DFT results

crystal  symmetry  system  functional  remark  result
wurtzite GaN  P63mc  +1% biaxial strain in the (0001) plane  GFN1-xTB (tight binding)  -  strain energy 1.711 meV atom⁻¹; average in-plane stress (tensile positive) 2.091 GPa
Co5Ru  Amm2, #38  (100)-plane biaxial strain: +3%  PBEsol  doubtful  strain energy 27.98 meV atom⁻¹